tetragonal FePt2Ga in I4/mmm | v2-sregTM | calculated band gap 0.0 eV
trigonal CuAuNiSn2 in P3m1 | DFT (PBEsol) | formation energy -0.1 eV atom⁻¹
orthorhombic PbSnO2 in Pmmn, at the lattice parameters of BaSnO2 | sX-LDA | strong-absorption edge at α = 10 × 10⁴ cm⁻¹ 1.505 eV | reflectance at 589 nm 18.07 % | n at 589 nm 2.303 | 589 nm extinction coefficient 0.578 | n at 193 nm 1.786 | 193 nm extinction coefficient 1.204
monoclinic Sr3MoO6 in P2_1/c, under 6 GPa | r2SCAN meta-GGA | calculated band gap 2.7 eV
FeRh2Ge in I4/mmm, spins 120° spiral | DFT-LDA | calculated band gap 0.0 eV
cubic Rb2LiAsF6 in Fm-3m, uniaxial [001] strain of -1.2% | DFT (PBEsol) (remark: doubtful) | average electron effective mass 1.40 m0
triclinic C6H3I2NO3 in P-1 | N12-SX | calculated band gap 2.6 eV
TiMnPd6 in P4/mmm | HSE12s | density of electronic states g(E) within roughly 0.2 eV on either side of the Fermi level 0.454 states/eV per atom | spin polarisation near the Fermi level -15.84 % | highest spin magnetic moment among all atomic sites 4.563 μ_B
PtPdGeSi in Pm, -2% uniaxial strain along [001] | r2SCAN meta-GGA | maximum distance from Pt to its first-shell neighbors 3.097 angstrom | average strain perpendicular to the loading direction 0.741 %
triclinic C10H8Cl2CuI2N2 in P-1 | r2SCAN meta-GGA | magnetic moment 0.0 Bohr magnetons per atom
tetragonal Na2SrCdSb2 in P-4m2 | PET-OMAD-S (machine-learned potential) | formation energy -0.5 eV atom⁻¹
cubic In3GaN4 in Pm-3m | PET-OMAD-S (machine-learned potential) | bulk elastic modulus 179 GPa
trigonal Mg2Y3Sn in P-3m1, +2.4% isotropic strain within the (0001) plane | MGGAC | density of electronic states g(E) within roughly 0.2 eV on either side of the Fermi level 0.497 states/eV per atom
rhombohedral MnB2GeO6 in R-3, ferromagnetic order | r2SCAN+rVV10 | average electron effective mass 0.64 m0
Sn3S4Se2, 2D sheet, biaxial strain ε∥ = +3% | DFT (PBEsol) (remark: doubtful) | average electron effective mass 0.37 m0
rhombohedral Cr2InC in R3m | r2SCAN meta-GGA | density of electronic states g(E) within roughly 0.2 eV on either side of the Fermi level 0.828 states/eV per atom | mean carrier speed at the Fermi energy 2.568 10⁵ m/s | GH 109.6 GPa | isotropic Young's modulus in the Voigt–Reuss–Hill (VRH) scheme 273.1 GPa | single-crystal elastic constant C11 341.1 GPa | single-crystal elastic constant C12 107.0 GPa
trigonal HfVSe2Te2 in P-3m1 | DFT-LDA | spin polarisation near the Fermi level 61.41 % | highest spin magnetic moment among all atomic sites 1.295 μ_B
trigonal Ca6SO2F6 in P-31m | r2SCAN+D3(BJ)-ATM (remark: doubtful) | harmonic average of the effective mass of holes over crystal directions 1.945 m0
Sc2Pd6B in Fm-3m | SevenNet-0 (machine-learned potential) (remark: without LO-TO splitting) | highest-frequency Γ mode without LO–TO splitting 379 cm-1
orthorhombic V4Nb2MoWSe16 in Amm2 | HSE06 hybrid DFT | magnetic moment 0.2 Bohr magnetons per atom
trigonal ZnSiSe in P3m1 | r2SCAN meta-GGA | mean atomic volume 18 A^3/atom
orthorhombic Zr3TiSe8 in Immm | HSE06 hybrid DFT | calculated band gap 0.5 eV
cubic Au3Ge in Pm-3m | PET-OMat-S (machine-learned potential) | lowest optical-branch frequency at the BZ center (negative for an imaginary mode) 47.39 cm-1
trigonal TaFeTe2 in P3m1, up-up-down spin configuration | r2SCAN+D3(BJ) (remark: doubtful) | mean atomic volume 24 A^3/atom